Simulation summary

Task: estimate the RPBE//rev-vdW-DF2 result for SiH3N(CH3)2(ads) on TiSi2(111) (C54 phase, Si-terminated, precovered with CH3 at 8.8 × 10¹⁴ cm⁻²) (simulation cell of 1.36 nm² in the surface plane) (remark: may include a further rebuilding of the surface; a rough estimate, and no saddle).
Answer: E_barrier for adlayer penetration, from the gas phase 2.53 eV